DFT results

[HSE] In2SeS, atomically thin sheet: theoretical minimum direct energy gap = 2.465 eV
[r²SCAN+rVV10] Pb4Al2TaNbO12 (I4/mmm): lowest ω_opt(Γ) (< 0 if imaginary) = -55.08 1/cm
[r²SCAN+rVV10] Nb-Ag compound NbAg (#65): enthalpy of formation = 0.27 eV per atom
[WC] NiO2 (nickel oxide), atomically thin sheet, in-plane εxx = εyy = -1.5% (remark: without LO-TO splitting): top zone-centre optical mode = 669 1/cm
[GGA-PBEsol] Ba2HgCuO4 (barium mercury copper oxide) (#123): mean atomic volume = 18.0 Å3/atom
[RPBE] Ni2GeSi (#31), uniaxial [100] strain of -2.4%: density of states within about 0.2 eV of the Fermi energy = 0.329 states/eV per atom
[TPSS] LiLa2RuO6 (P21/c): theoretical band-gap energy = 0.51 eV
[rigid-ion Morse (force field)] Mg5ZnO6 (magnesium zinc oxide) (#157): mean atomic volume = 12.0 Å3/atom
[GGA-PBEsol] TiSn2S3Se3, atomically thin sheet, ε = +1% along the shortest lattice translation, zero transverse strain (remark: doubtful): WF = 5.97 eV
[rigid-ion Morse (force field)] MgZnAl4O8 (magnesium zinc aluminum oxide) (#216), uniaxial [001] strain of -1%: mean atomic volume = 9.3 Å3/atom
[PET-MAD-S 1.6 (machine-learned potential)] YLuO3 (yttrium lutetium oxide) (#156), -2% (11-20) biaxial strain: energy relative to the unstrained structure = 6.611 meV atom⁻¹, mean in-plane stress (negative in compression) = -4.109 GPa
[GGA-PBEsol] KAgBr2 (potassium silver bromide) (#164), keeping the KAgCl2 lattice: harmonic mean of the directional hole effective masses = 0.825 mₑ